We ran r²SCAN+rVV10//rev-vdW-DF2 on the reaction Ru(chd)(CO)2* → Ru(CO)2* + chd* on Al-terminated RuAl(100) (chd: 1,3-cyclohexadiene) (remark: this method puts whole depositions too far uphill) and found that its energy of reaction with all species adsorbed separately is -0.04 eV.

We ran r²SCAN+rVV10 on adsorbed SiH4 on a bare β-Si3N4 (0001) surface (coverage 0.67 per nm², reacted: split into SiH3 (on N and Si) and H (on Si), 1 Si-H bond opened) (remark: not checked against measurements; the surface is metastable, as it has a lower form; other products may be lower) and found that its E_ads for reactive adsorption from the gas phase (negative if exothermic) is -3.94 eV.

When the reaction AlH3* + ScBr3* → AlH3Br* + ScBr2* on the Al/Sc-terminated Al3Sc(111) surface is calculated with harmonic transition-state theory on rev-vdW-DF2 (remark: this method missed its lab check on barriers; the saddle is only one stage's, and another may be higher; DFT didn't follow the whole path), the log10(kf/s⁻¹) at 200 °C, per site at unit coverages is 0.6, the log10(kf/s⁻¹) at 300 °C, per site at unit coverages is 2.8 and the log10(kf/s⁻¹) at 400 °C, per site at unit coverages is 4.5.

When the reaction CpH* → (Cp)* + H* on Ni-terminated δ-Ni2Si(100) (axes b < a < c) is calculated with RPBE//rev-vdW-DF2, the activation barrier relative to the adsorbed reactant is 1.17 eV and the ETS − E(gas-phase reactant) is 0.18 eV.

When vanadium (V, which isn't a vacancy) on Sn's site in rutile SnO2 (space group P42/mnm) (with the pure elements as reservoirs) is calculated with r²SCAN with HSE06 band edges (remark: not checked against measurements), the defect formation energy at mid-gap is -2.17 eV and the lowest-formation-energy charge state at midgap is 1 e.

When the mean line of the regular Zr atoms inside the amorphous Hf0.5Zr0.5O2 in a stack of a-Hf0.5Zr0.5O2-coated a-SiO2 is calculated with HSE06 ΔSCF (remark: one small model of the interface), the Zr 3d BE shift with respect to ZrF4 vapour (energy zero: a-Hf0.5Zr0.5O2 valence band maximum for the solid, vacuum level for the vapour) is -11.94 eV.

When the gas-phase reaction SnMe3(NEt2) → SnMe3 + NEt2 is calculated with ωB97M(2)//PBE0-D3(BJ) (remark: not checked against measurements), the ΔH_diss(298 K) of the bond is 271.6 kJ/mol.

We ran transition-state theory on RPBE//r²SCAN+rVV10 on the etch step (*Si)SiH2Cl + HF(g) → *SiH + SiH2ClF(g) (HF breaking the last Si-Si back bond) on Si(111):H with one H per top Si (1.15 nm² slab cell) (remark: r2SCAN+rVV10 missed its lab check on barriers) and found that its log10 of the rate per empty site in s⁻¹ for gas-phase reactant at 1 Torr crossing the barrier at 25 °C is -22.6, its log10 of the rate per empty site in s⁻¹ for gas-phase reactant at 1 Torr crossing the barrier at 250 °C is -11.8 and its log10 of the rate per empty site in s⁻¹ for gas-phase reactant at 1 Torr crossing the barrier at 600 °C is -5.9.